DFT results

monoclinic francium tantalum chloride (FrTaCl₆) (space group No. 15)
functional: rev-vdW-DF2
hydrolysis reaction energy ΔE for HCl generation: -0.11 eV per H₂O